Simulation summary

GaTi4Ge2AsO16 (Pmma, No. 51) / r2SCAN / shear modulus: 121 GPa / Young's modulus: 307 GPa
roquesite (copper indium sulfide) / r2SCAN+rVV10 / density: 4.81 g/cm³ / energy above competing phases: -34 meV/atom / cohesive energy: 3.85 eV/atom; vs measured: density = 4.74 g/cm³ (roquesite, chalcopyrite type, from X-ray cell)
Sc2GeS4 (P21/m) / r2SCAN+rVV10 / bulk modulus: 39 GPa
Mo2CoGa3 (P4132, No. 213) / r2SCAN / volume: 13.6 Å³ per atom